Calculated properties

Crystal  Symmetry  Case  Method  Computed direct band gap [eV]
La4TeS3O4  Cm  +1% biaxial strain in the (100) plane  DFT-r2SCAN  2.024